First-principles data

G₀W₀@r2SCAN + r2SCAN relaxation energies run on ferroelectric LiTaO3 in R3c, interstitial Ti (remark: a lower state may be missing; the guest may have taken a host atom's site; less sure for a partly filled d or f shell; the host's gap is unsure; a doubtful quasiparticle; not converged with the cell's size; not checked against measurements) finished: donor level (1+/0) above E_v = 5.31 eV
ωB97M-V//ωB97X-D3(BJ) run on gas-phase dissociative ionization e⁻ + W(tBu)F5 → WF5⁺ + tBu + 2 e⁻ (remark: not checked against measurements) finished: thermodynamic threshold (T = 0 K) = 10.85 eV
scalar-relativistic r2SCAN run on isolated Be⁰–W⁰ atom pair, lowest electronic state found, positive if the W end is positive finished: dipole moment at a separation of 0.15 Å = 0.14 D, dipole moment at a separation of 0.2 Å = 0.21 D, dipole moment at a separation of 0.25 Å = 0.64 D, dipole moment at a separation of 0.3 Å = 0.85 D, dipole moment at a separation of 0.35 Å = 1.03 D, dipole moment at a separation of 0.4 Å = 1.21 D
transition-state theory with Eckart tunneling on ωB97M-V//ωB97X-D3(BJ) run on gas-phase reaction Hf(CH3)2Cp2 + HOSiH2OSiH2OH → Hf(OSiH2OSiH2OH)(CH3)Cp2 + CH4, second reactant: a molecular model of a pair of neighbouring silanols; surface modeled: silica (remark: not checked against measurements; a proton relay through the neighboring OH wasn't searched, and can be far lower) finished: log10(k_∞/cm³ molecule⁻¹ s⁻¹) at 100 °C = -18.3, log10(k_∞/cm³ molecule⁻¹ s⁻¹) at 200 °C = -18.2, log10(k_∞/cm³ molecule⁻¹ s⁻¹) at 300 °C = -18.2, log10(k_∞/cm³ molecule⁻¹ s⁻¹) at 400 °C = -18.1
PBEsol on HSE06 geometries run on wurtzite aluminum nitride in P6_3mc, arsenic-on-aluminum substitution, charge -1, spin 1/2, about Cs symmetry, nucleus: As with 2 N at 1.95 Å, part of the defect and with the most spin (remark: this charge is never the stable one) finished: C_Q(⁷⁵As) = -162 MHz, integrated spin magnetization in the atom's Voronoi volume = 0.430 electrons
HSE06-D3//r2SCAN+rVV10 run on AlCl3 on wurtzite ZnO(0001) fluorinated with 5.6 nm⁻² bridging F, coverage 0.92 per nm², intact (remark: not checked against measurements; partly dissociated, with a bond stretched by over 18%; the slab has an unscreened polarization field; counts from the monomer, though the vapour can be largely dimers; at best metastable, as a reacted form is lower in r2SCAN+rVV10; a bond of the surface opens) finished: adsorption energy (negative if bound) = -3.80 eV
r2SCAN+rVV10 run on single Hf atom on freestanding graphene with a divacancy whose 4 edge carbons each bind a single H, where it lands, in a periodic sheet of 74 atoms finished: work function of the atom-bearing side = 3.69 eV
RPBE//rev-vdW-DF2 run on CH3N(C)CHCH(O)N(CH)CH3(ads) → CH3N(C)CH(O)CHN(C)CH3(ads) + H(ads) on the Co(0001) surface (remark: not checked against measurements) finished: reaction energy at infinite separation of the adsorbed species = -0.62 eV